Simulation summary

compound & case & theory & remark & result \\
\hline
a-Ga-Zn-O (cation ratio Ga:Zn = 1:5) & O atom (bonded to 2 Ga and 1 Zn; 3.46 Å from the defect) at interstitial H (charge -1; as H on metal; nearest metals Ga at 1.6 Å, Zn at 2.0 Å, Zn at 2.8 Å, Zn at 2.9 Å and Zn at 3.1 Å) & HSE06 on r2SCAN geometries & such values missed their lab check; a learned potential made the glass; usually not the lowest form at this charge; includes a lasting rearrangement of the glass & ¹⁷O quadrupolar coupling constant C_Q 5.61 MHz \\
a-In-Zn-O (cation ratio In:Zn = 1:2) & O atom (bonded to 1 In and 3 Zn; 3.47 Å from the defect) at interstitial H (charge -1; as a hydroxyl; nearest metals Zn at 2.4 Å, Zn at 2.5 Å, In at 2.6 Å, In at 2.6 Å and In at 2.8 Å) & r2SCAN & such values missed their lab check; a learned potential made the glass; it may ionize in a larger cell; metals trap two of the electrons, and in HSE06 such forms are almost never as stable as charge +1; includes a lasting rearrangement of the glass & ¹⁷O quadrupolar coupling constant C_Q -3.03 MHz; η (EFG) 0.48 \\
amorphous InGaZnO_x (In/Ga/Zn molar ratio 2/1/1) & O atom (bonded to 3 In and 1 Zn; 3.27 Å from the defect) at an O vacancy holding one H (charge +1; as H on metal; the missing O was bonded to 2 In and 1 Ga; nearest metals In at 2.1 Å, In at 2.1 Å, Ga at 2.8 Å, Zn at 3.7 Å and Ga at 3.9 Å) & r2SCAN & such values missed their lab check; a learned potential made the glass; includes a lasting rearrangement of the glass & ¹⁷O quadrupolar coupling constant C_Q 2.70 MHz; η (EFG) 0.39 \\
amorphous InGaZnO_x (In/Ga/Zn molar ratio 1/3/2) & O atom (bonded to 2 Ga and 1 Zn; 2.93 Å from the defect) at an O vacancy (charge 0; the missing O was bonded to 2 Ga and 1 Zn; nearest metals Ga at 1.5 Å, Ga at 1.8 Å, Zn at 2.7 Å, Ga at 3.4 Å and Zn at 3.5 Å) & LAK on r2SCAN geometries & such values missed their lab check; a learned potential made the glass & ¹⁷O quadrupolar coupling constant C_Q 5.64 MHz \\
amorphous-phase Ga₂O₃ & O atom (bonded to 4 Ga; 2.29 Å from the defect) at interstitial H (charge -1; as a hydroxyl; nearest metals Ga at 2.4 Å, Ga at 2.5 Å, Ga at 2.5 Å, Ga at 2.6 Å and Ga at 2.9 Å) & LAK on r2SCAN geometries & such values missed their lab check; a learned potential made the glass; metals trap two of the electrons, and in HSE06 such forms are almost never as stable as charge +1 & ¹⁷O quadrupolar coupling constant C_Q 4.37 MHz \\
amorphous InGaZnO4 & O atom (bonded to 1 In and 2 Ga at 1.88 to 2.21 Å), defect-free, quenched sample 1 & r2SCAN & such values missed their lab check; a learned potential made the glass & ¹⁷O quadrupolar coupling constant C_Q 5.72 MHz; η (EFG) 0.11 \\
amorphous In-Ga-Zn oxide (In:Ga:Zn = 3:1:2) & O atom (bonded to 1 Ga and 3 Zn at 1.97 to 2.03 Å), defect-free, quenched sample 3 & LAK on r2SCAN geometries & such values missed their lab check; a learned potential made the glass & ¹⁷O quadrupolar coupling constant C_Q -2.44 MHz \\
a-In-Zn-O (cation ratio In:Zn = 1:3) & O atom (bonded to 2 In and 2 Zn; 3.15 Å from the defect) at interstitial H (charge -1; as a hydroxyl; nearest metals Zn at 2.2 Å, In at 2.4 Å, Zn at 2.5 Å, In at 2.6 Å and Zn at 2.6 Å) & HSE06 on r2SCAN geometries & such values missed their lab check; a learned potential made the glass; it may ionize in a larger cell; metals trap two of the electrons, and in HSE06 such forms are almost never as stable as charge +1; includes a lasting rearrangement of the glass & ¹⁷O quadrupolar coupling constant C_Q 3.65 MHz \\
a-Ga-Zn-O (cation ratio Ga:Zn = 1:1) & O atom (bonded to 3 Ga; 2.89 Å from the defect) at interstitial H (charge +1; as a hydroxyl; nearest metals Ga at 2.2 Å, Zn at 2.4 Å, Zn at 2.5 Å, Zn at 2.6 Å and Ga at 2.7 Å) & r2SCAN & such values missed their lab check; a learned potential made the glass & ¹⁷O quadrupolar coupling constant C_Q 5.99 MHz; η (EFG) 0.14 \\
a-In-Ga-O (cation ratio In:Ga = 2:1) & O atom (bonded to 2 In and 2 Ga; 3.85 Å from the defect) at interstitial H (charge -1; as H on metal; nearest metals In at 1.8 Å, In at 2.2 Å, Ga at 2.3 Å, In at 2.6 Å and Ga at 3.5 Å) & HSE06 on r2SCAN geometries & such values missed their lab check; a learned potential made the glass; usually not the lowest form at this charge & ¹⁷O quadrupolar coupling constant C_Q -3.18 MHz \\
amorphous InGaZnO_x (In/Ga/Zn molar ratio 1/1/4) & O atom (bonded to 1 Ga and 3 Zn; 2.76 Å from the defect) at interstitial H (charge -1; as H on metal; nearest metals Zn at 1.7 Å, Zn at 1.8 Å, Zn at 2.4 Å, Zn at 2.6 Å and Zn at 2.6 Å) & LAK on r2SCAN geometries & such values missed their lab check; a learned potential made the glass; usually not the lowest form at this charge & ¹⁷O quadrupolar coupling constant C_Q 2.37 MHz \\
amorphous InGaZnO_x (In/Ga/Zn molar ratio 4/2/3) & O atom (bonded to 1 Ga and 3 Zn; 3.26 Å from the defect) at an O vacancy (charge 0; the missing O was bonded to 1 In, 1 Ga and 2 Zn; nearest metals Ga at 1.7 Å, Zn at 1.9 Å, Zn at 2.0 Å, In at 2.9 Å and Ga at 3.2 Å) & r2SCAN & such values missed their lab check; a learned potential made the glass & ¹⁷O quadrupolar coupling constant C_Q 2.43 MHz; η (EFG) 0.52 \\
a-In-Ga-O (cation ratio In:Ga = 1:1) & O atom (bonded to 2 In and 1 Ga at 1.83 to 2.17 Å), defect-free, quenched sample 3 & LAK on r2SCAN geometries & such values missed their lab check; a learned potential made the glass & ¹⁷O quadrupolar coupling constant C_Q 4.50 MHz \\
amorphous InGaZnO_x (In/Ga/Zn molar ratio 10/1/1) & O atom (bonded to 2 In and 1 Ga at 1.82 to 2.10 Å), defect-free, quenched sample 2 & LAK on r2SCAN geometries & such values missed their lab check; a learned potential made the glass & ¹⁷O quadrupolar coupling constant C_Q 4.66 MHz \\
a-In-Zn-O (cation ratio In:Zn = 1:5) & O atom (bonded to 2 In and 2 Zn; 2.74 Å from the defect) at an O vacancy (charge +2; the missing O was bonded to 3 In and 2 Zn; nearest metals In at 2.5 Å, In at 2.5 Å, Zn at 2.5 Å, In at 2.6 Å and Zn at 2.7 Å) & LAK on r2SCAN geometries & such values missed their lab check; a learned potential made the glass & ¹⁷O quadrupolar coupling constant C_Q 3.70 MHz \\
amorphous In2O3 & O atom (bonded to 4 In at 2.01 to 2.42 Å), defect-free, quenched sample 4 & LAK on r2SCAN geometries & such values missed their lab check; a learned potential made the glass & ¹⁷O quadrupolar coupling constant C_Q 2.16 MHz \\
amorphous InGaZnO_x (In/Ga/Zn molar ratio 2/1/2) & O atom (bonded to 1 Ga and 3 Zn at 1.84 to 2.12 Å), defect-free, quenched sample 3 & HSE06 on r2SCAN geometries & such values missed their lab check; a learned potential made the glass & ¹⁷O quadrupolar coupling constant C_Q -2.82 MHz \\
a-In-Ga-O (cation ratio In:Ga = 3:1) & O atom (of a hydroxyl; neighbours In at 2.14 Å (which has 6 O), In at 2.31 Å (6 O); H at 0.968 Å; 0.97 Å from the defect) at interstitial H (charge -1; as a hydroxyl; nearest metals In at 2.6 Å, Ga at 2.8 Å, Ga at 2.8 Å, In at 2.9 Å and Ga at 3.0 Å) & HSE06 on r2SCAN geometries & such values missed their lab check; a learned potential made the glass; it may ionize in a larger cell; metals trap two of the electrons, and in HSE06 such forms are almost never as stable as charge +1 & ¹⁷O quadrupolar coupling constant C_Q -7.36 MHz; η (EFG) 0.37 \\
a-Ga-Zn-O (cation ratio Ga:Zn = 2:1) & O atom (bonded to 2 Ga and 1 Zn; 3.61 Å from the defect) at interstitial H (charge -1; as a hydroxyl; nearest metals Zn at 2.4 Å, Zn at 2.5 Å, Zn at 2.6 Å, Zn at 2.8 Å and Ga at 2.8 Å) & LAK on r2SCAN geometries & such values missed their lab check; a learned potential made the glass; metals trap two of the electrons, and in HSE06 such forms are almost never as stable as charge +1; includes a lasting rearrangement of the glass & ¹⁷O quadrupolar coupling constant C_Q 3.89 MHz \\
amorphous InGaZnO_x (In/Ga/Zn molar ratio 1/1/2) & O atom (bonded to 1 In, 1 Ga and 2 Zn at 1.91 to 2.15 Å) (the higher in coupling of 2 such), defect-free, quenched sample 4 & HSE06 on r2SCAN geometries & such values missed their lab check; a learned potential made the glass & ¹⁷O quadrupolar coupling constant C_Q 2.60 MHz \\
amorphous In-Ga-Zn oxide (In:Ga:Zn = 2:3:1) & O atom (bonded to 2 Ga and 1 Zn; to 1 In, 1 Ga and 1 Zn without the defect; 3.64 Å from the defect) at an O vacancy (charge 0; the missing O was bonded to 1 In and 3 Ga; nearest metals In at 1.8 Å, Ga at 2.0 Å, Ga at 2.3 Å, Ga at 2.3 Å and Zn at 3.5 Å) & r2SCAN & such values missed their lab check; a learned potential made the glass & ¹⁷O quadrupolar coupling constant C_Q 5.02 MHz; η (EFG) 0.89 \\
a-Ga-Zn-O (cation ratio Ga:Zn = 1:2) & O atom (bonded to 1 Ga and 2 Zn; 3.61 Å from the defect) at an O vacancy (charge +2; the missing O was bonded to 2 Ga and 2 Zn; nearest metals Zn at 1.6 Å, Zn at 2.1 Å, Ga at 2.4 Å, Ga at 2.9 Å and Zn at 3.1 Å) & r2SCAN & such values missed their lab check; a learned potential made the glass; includes a lasting rearrangement of the glass & ¹⁷O quadrupolar coupling constant C_Q 4.89 MHz; η (EFG) 0.17 \\
amorphous InGaZnO_x (In/Ga/Zn molar ratio 2/2/1) & O atom (bonded to 2 In, 1 Ga and 1 Zn at 1.86 to 2.26 Å), defect-free, quenched sample 5 & LAK on r2SCAN geometries & such values missed their lab check; a learned potential made the glass & ¹⁷O quadrupolar coupling constant C_Q -4.48 MHz \\
amorphous InGaZnO_x (In/Ga/Zn molar ratio 1/4/1) & O atom (bonded to 1 In and 3 Ga at 1.87 to 2.34 Å), defect-free, quenched sample 1 & HSE06 on r2SCAN geometries & such values missed their lab check; a learned potential made the glass & ¹⁷O quadrupolar coupling constant C_Q 3.69 MHz \\
a-In-Zn-O (cation ratio In:Zn = 1:1) & O atom (bonded to 2 In and 1 Zn; 3.06 Å from the defect) at interstitial H (charge +1; as a hydroxyl; nearest metals In at 2.5 Å, In at 2.6 Å, In at 2.9 Å, In at 3.2 Å and Zn at 3.2 Å) & r2SCAN & such values missed their lab check; a learned potential made the glass; includes a lasting rearrangement of the glass & ¹⁷O quadrupolar coupling constant C_Q -2.72 MHz; η (EFG) 0.80 \\